## CH2NC on Cu(111)
RPBE//rev-vdW-DF2 results
remark: the same calculation in rev-vdW-DF2 missed its lab check
energy of formation from CH4(g), NH3(g) and H2(g): 4.90 eV

## the reaction TaF5(g) + 39/4 SiH2Cl2(g) → TaSi2(s) + 5/4 SiF4(g) + 13/2 SiHCl3(g) + 13/2 H2(g)
ωB97M-V with measured sublimation enthalpies and rev-vdW-DF2's formation energy of the solid results
remark: this method missed its lab check
reaction enthalpy at 298 K: -3.72 eV

## gas-phase dissociative electron attachment e⁻ + WCp2H → WCp2 + H⁻
ωB97M-V//ωB97X-D3(BJ) results
remark: not checked against measurements
thermodynamic threshold energy at 0 K: 2.22 eV

## adsorbate-free AlN(10-10), recoil ejection of Al from the surface, kick along the outward normal to the Al atom, which has 3 Al-N bonds to the surface and lies 0.21 Å below the highest atom, 0.93 nm² cell at 0 K, one trajectory after a recoil of 13.92 eV
r²SCAN molecular dynamics results
potential energy change at 5.49 fs: 1.41 eV
potential energy change at 11.51 fs: 4.14 eV
potential energy change at 17.22 fs: 6.14 eV
potential energy change at 25.21 fs: 7.86 eV
potential energy change at 34.24 fs: 8.90 eV
potential energy change at 42.66 fs: 9.90 eV

## aqueous [IrCl3(H2O)3]⁺, octahedral, doublet
B3LYP-D4/C-PCM with 12 explicit outer waters results
average bond distance r(Ir–Cl): 2.314 Å
average Ir–OH₂ bond length: 2.063 Å
number of solute–outer water hydrogen bonds with the solute as donor: 6
H-bond count with outer waters (solute as acceptor): 3

## the reaction Al(C2H5)2* + ScBr3* → Al(C2H5)2Br* + ScBr2* on Al/Sc-terminated Al3Sc(111)
optB88-vdW//rev-vdW-DF2 results
remark: this method puts whole depositions too far uphill
Δ_rE for separately adsorbed species: 0.81 eV

## P21/c Hf0.5Zr0.5O2 with 3.12% of the cations replaced by Ca, charge-balanced by O vacancies at 1.56% site concentration, clamped to the polar phase's (001) plane at -2% biaxial strain, in its own lowest orientation, one quasi-random Zr16Hf15CaO63 cell
r²SCAN+rVV10 results
remark: not checked against measurements
shortest axis of the pseudocubic unit cell: 4.944 Å
intermediate-length cell edge in the pseudocubic setting: 5.148 Å
pseudocubic long-axis length: 5.363 Å

## bare Pnma-NiSi(010) (shortest cell edge along b), surface Ni atom (bonded to 4 Si, and to Cl of the adsorbate; 0.2 Å above the adsorbate-free surface's top heavy atom) beside reacted WCl6 (split into Cl4W (on Ni and Si) and 2 × Cl (on Si)), coverage 0.89 per nm²
r²SCAN ΔSCF on r²SCAN+rVV10 geometries results
remark: its lab check passed, but had no case like this; the thin slab distorts; the surface is metastable, as it has a lower form; its calibration, in a metal, may not carry over; other products may be lower
Ni 2p3/2 BE (vs. E_F, one-point calibration to experiment): 852.89 eV

## indium zinc oxide (amorphous, 5 In per 1 Zn), In atom (bonded to 6 O; 3.87 Å from the defect) at an O vacancy (charge 0; the missing O was bonded to 3 In and 1 Zn; nearest metals In at 1.8 Å, Zn at 2.4 Å, In at 2.6 Å, In at 2.7 Å and In at 3.0 Å)
DFT (r2SCAN) results
remark: such values missed their lab check, which had only other elements; a learned potential made the glass; it may ionize in a larger cell
¹¹⁵In quadrupole coupling C_Q (eQV_zz/h): 229 MHz
asymmetry parameter η of the electric field gradient tensor: 0.47

## amorphous InGaZnO4, In atom (bonded to 6 O; 2.74 Å from the defect) at interstitial H (charge -1; as H on metal; nearest metals Zn at 1.8 Å, Ga at 1.8 Å, In at 2.1 Å, In at 2.7 Å and Zn at 3.1 Å)
DFT (r2SCAN) results
remark: such values missed their lab check, which had only other elements; a learned potential made the glass; usually not the lowest form at this charge; the sign means little, as η is near 1
¹¹⁵In quadrupole coupling C_Q (eQV_zz/h): -67 MHz
asymmetry parameter η of the electric field gradient tensor: 0.94

## ScAuAl in P-62c, No. 190, r2SCAN structure
r²SCAN + Boltzmann transport with a constant relaxation time results
remark: this method missed its lab check on Hall coefficients for a constant mean free path; so anisotropic that a polycrystal's value can lie far from the mean
weak-field ordinary Hall coefficient at 295 K with the magnetic field along the a axis: 2.67 ×10⁻¹⁰ m³/C
ordinary weak-field Hall coefficient at 295 K with the field along the c axis (negative for electron-like carriers): 43.3 ×10⁻¹⁰ m³/C
direction-averaged ordinary low-field Hall coefficient R_H at 295 K (negative for electrons): 16.2 ×10⁻¹⁰ m³/C

## gaseous GeF4(SMe2), name: (dimethyl sulfide)tetrafluorogermanium
PBE0-D3(BJ)//ωB97X-D3(BJ) results
remark: not checked against measurements
IE_v: 10.41 eV
adiabatic ionization energy (cation is a weakly bound complex of fragments): 8.76 eV
adiabatic electron affinity (anion is a weakly bound complex of fragments): 1.33 eV
E(neutral) − E(anion) at the optimised anion geometry (weakly bound fragments): 3.94 eV